First-principles data

a fit to the RPA's screening (on r²SCAN's bands) gives Be$_7$SiN$_6$ (No. 134) an inverse range of the screening of 1.48 Å⁻¹.